Simulation summary

Compound & Space group & System & Method & Remark & Result \\
\hline
heavily doped Ge (Fd-3m) with Ga substituting for 1.85% of the host atoms (8.1×10²⁰ cm⁻³) & - & non-SOC calculation, ordered array of neutral impurities, host at its undoped r2SCAN lattice constants, conduction band edge defined at L & TASK on r²SCAN geometries & not checked against measurements & E$_V$ − E$_F$ (undoped host with the same number of holes in jellium) 0.400 eV \\
homogeneous gas reaction MoO$_2$Br$_2$ + H → MoO$_2$Br + HBr (abstraction by H) & - & - & ωB97X-D3(BJ) & - & internuclear separation of the reacting Mo–Br bond in the first reactant 2.38 Å; first-reactant Mayer bond order for the Mo–Br bond that undergoes reaction 1.03; first reactant's Hirshfeld charge on molybdenum 0.83 e \\
quartz (SiO$_2$) & No. 154 & copper dopant on a silicon site, charge -2, spin 1/2, about C2 symmetry, nucleus: O with 2 Si at 1.59 to 1.64 Å, 4.37 Å from the atom with the most spin, mean of 2 alike & r²SCAN on HSE06 geometries & - & ¹⁷O quadrupole coupling constant -5.06 MHz; net spin within the atom's Voronoi cell 0.002 electrons \\
amorphous In-Ga-Zn oxide (In:Ga:Zn = 1:3:6) & - & Zn atom (bonded to 4 O at 1.91 to 2.02 Å) (the lower in coupling of 2 such), defect-free, quenched sample 1 & HSE06 on r²SCAN geometries & such values missed their lab check; a learned potential made the glass & QCC C_Q for Zn-67 -21.0 MHz \\
diamond-cubic Ge & - & palladium on a lattice site & r2SCAN & the spin is unsure & number of singly occupied orbitals in the 0 charge state 0.0; number of singly occupied orbitals in the -1 charge state 1; number of singly occupied orbitals in the -2 charge state 0.0; μ_Pd in the PAW sphere at defect charge state q = -1 0.20 μB \\
pristine Cu(100) & - & ordered monolayer of the phosphonic acid C8H19O3P (R-PO(OH)2 → RPO3H* + ½ H2, R = octyl), areal density 4.51 nm⁻², 2-molecule supercell & BEEF-vdW on rev-vdW-DF2 geometries & not checked against measurements & reaction energy per molecule relative to the uncoated surface and gas-phase molecules (negative = favorable) -1.75 eV; work function of the bare surface 4.73 eV \\
the gas-phase reaction HfCp2Cl2 + Si(OH)2(OSiH3)2 → Hf(OSi(OH)(OSiH3)2)CpCl2 + CpH & - & second reactant: a molecular model of a geminal silanol; surface modeled: silica & ωB97X-D3(BJ) & - & new H–C bond length in the second product 1.11 Å; Mayer bond order of the new H-C bond in the second product 0.92 \\
octafluorocyclobutane adsorbed on bare Ir(111) & - & coverage 0.98 per nm², intact & rev-vdW-DF2 & the same calculation in r2SCAN+rVV10 missed its lab check & adsorption energy, negative when adsorption is favourable -0.29 eV \\
InGaZnO$_4$ (R3m) containing 3.1×10²¹ cm⁻³ of Ti_In defects (25% of In sites) & - & crystalline, separate Ga and Zn layers, periodic dopants (q = 0), undoped r2SCAN cell, w/o SOC & HSE06 on r²SCAN geometries & not checked against measurements & magnetic moment per dopant atom 1 μB; site-projected magnetic moment of Ti 0.89 μB; magnetic moment on the neighbours of Ti -0.03 μB \\
gaseous La(NH2)3 & - & name: triamidolanthanum & CCSD(T)//ωB97X-D3(BJ) & not checked against measurements & vertical ionisation energy (VIE) 8.34 eV; adiabatic ionization potential 7.67 eV; EA_ad 0.32 eV; negative-ion vertical detachment energy 0.48 eV \\
an isolated pair of neutral Pd and W atoms & - & lowest electronic state found, classical scattering by the repulsive part of the potential, by centre-of-mass energy & scalar-relativistic PBE0 & not checked against measurements & momentum-transfer cross section at 100 eV 4.90 Å²; momentum-transfer cross section at 300 eV 3.30 Å²; momentum-transfer cross section at 1000 eV 1.97 Å²; momentum-transfer cross section at 3000 eV 1.12 Å² \\
amorphous indium-gallium oxide (1:1 In:Ga) & - & O atom (bonded to 2 In and 1 Ga; 3.00 Å from the defect) at interstitial H (charge -1; as H on metal; nearest metals Ga at 1.7 Å, In at 2.0 Å, Ga at 2.7 Å, In at 3.3 Å and In at 3.3 Å) & HSE06 on r²SCAN geometries & such values missed their lab check; a learned potential made the glass; usually not the lowest form at this charge & ¹⁷O quadrupolar coupling constant C_Q 3.47 MHz \\
diamond cubic Si & No. 227 & gold on a lattice site, charge 0, spin 1/2, about C1 symmetry, nucleus: Si with 3 Si at 2.33 to 2.38 Å and 1 Au at 2.44 Å, 3.97 Å from the atom with the most spin & PBEsol on HSE06 geometries & not the lowest state that a search found; the ground state is unsure; the isotropic part lacks core polarization & ²⁹Si isotropic hf coupling (A$_{xx}$ + A$_{yy}$ + A$_{zz}$)/3 -47.3 MHz; A$_{dip}$(²⁹Si) (A∥ = A$_{iso}$ + 2A_dip) -14.6 MHz \\
gaseous SiMeCl2⁺ & - & singlet, cation of: dichloro(methyl)silicon & ωB97X-D3(BJ) & - & Si Hirshfeld charge 0.65 e; total Hirshfeld charge of the methyl group 0.15 e; Hirshfeld (stockholder) charge of each Cl atom 0.10 e \\
strontium-doped tetragonal Hf$_{0.5}$Zr$_{0.5}$O$_2$ (space group P42/nmc) with Sr on 3.12% of its cation sites and compensating vacancies on 1.56% of its O sites & - & coherent with the (111) plane of the polar phase at +2% biaxial strain, in its own most stable orientation, one SQS supercell (Zr$_{16}$Hf$_{15}$SrO$_{63}$) & r²SCAN+rVV10 & the tetragonal cell is distorted, and is tetragonal only on average & CN_eff(O) 3.3; d$_{mean}$(O), bond length 2.143 Å \\
gas-phase electron-impact dissociative ionization BCl(PH$_3$) + e⁻ → Cl⁺ + B(PH$_3$) + 2e⁻ & - & - & PBE0-D3(BJ)//ωB97X-D3(BJ) & not checked against measurements; a ground state's spin is unsure; the neutral has a lower form & thermodynamic threshold energy at 0 K 17.62 eV \\
wurtzite GaN & - & titanium dopant on a gallium site, charge-state-specific ground-state geometry & r2SCAN & not checked against measurements & relaxation volume in charge state +1 with the Fermi level at the valence band maximum 2.1 Å3; ΔV$_{rel}$ (q = +1, E$_F$ = E$_C$) 7.9 Å3; rate of change of the formation energy with equibiaxial tensile strain in (001), charge +1, Fermi level at the top of the valence band -88 meV/%; slope of defect formation energy vs. tensile strain, uniaxial stress along [100], charge +1, Fermi level at the valence band edge -30 meV/% \\
the aqueous cleavage of the Ge-Ge bond of GeH2F-GeH3 (a cluster model of germanium) by HF & - & 3 further explicit waters, etchant at 1 mol/L, associative path & LC-ωPBE-D3(BJ)/SMD//B3LYP-D4 & this method missed its lab check; in ωB97M-V/SMD it lies below a neighboring minimum, so is no barrier from that side & Gibbs free energy of the first transition state (Ge-F bond formation and 2 H transfers) relative to the separated reactants at 25 °C 40.7 kJ/mol \\
gas-phase reaction IrCp(CO)(NMe3) → IrCp(NMe3) + CO & - & - & a collision-limit estimate on PBE0-D3(BJ) & not checked against measurements; a species has a lower, rearranged form & common logarithm of an upper bound on the high-pressure-limit rate constant in s⁻¹ at 200 °C -13.3; common logarithm of an upper bound on the high-pressure-limit rate constant in s⁻¹ at 300 °C -7.7; common logarithm of an upper bound on the high-pressure-limit rate constant in s⁻¹ at 400 °C -3.7 \\
isolated neutral Be–Al atom pair & - & spin treatment: unrestricted, state: lowest found & scalar-relativistic r²SCAN & - & ⟨S²⟩(R = 2 Å) 1.11; ⟨S²⟩(R = 2.2 Å) 1.06 \\
amorphous In-Ga-Zn oxide (In:Ga:Zn = 4:1:1) & - & O atom (bonded to 4 In; 3.60 Å from the defect) at an O vacancy (charge +2; the missing O was bonded to 2 In and 1 Ga; nearest metals In at 2.1 Å, In at 2.2 Å, Ga at 2.2 Å, In at 3.2 Å and In at 3.9 Å) & r2SCAN & not checked against measurements; a learned potential made the glass; without the cell's charged background, about 0.2 eV higher per unit of positive charge; with the core hole its sign may differ & initial-state O 1s core-level binding energy shift relative to the O average in the defect-free film 0.55 eV; ΔE$_B$(O 1s, initial state) with respect to the same site in the defect-free cell -0.14 eV \\
isolated neutral Ne–Cr atom pair & - & energy: CM frame, scattering: classical, potential: repulsive part, state: lowest found & scalar-relativistic ωB97M-V & not checked against measurements & momentum-transfer cross section at 100 eV 2.58 Å²; momentum-transfer cross section at 300 eV 1.37 Å²; momentum-transfer cross section at 1000 eV 0.655 Å²; momentum-transfer cross section at 3000 eV 0.290 Å² \\
one Pd atom on an ideal, vacancy-free hexagonal bilayer SiO$_2$ film (free-standing) & - & - & RPBE on r²SCAN+rVV10 geometries & the same calculation in r2SCAN+rVV10 missed its lab check & adsorption energy at the most stable site, relative to the isolated atom (positive = bound) -0.15 eV \\
isolated neutral Ne–Rb atom pair & - & lowest-energy electronic solution found, head-on encounter, energy as E$_{CM}$ & scalar-relativistic LDA & not checked against measurements & classical turning point at 1000 eV 0.4557 Å; classical turning point at 3000 eV 0.298 Å \\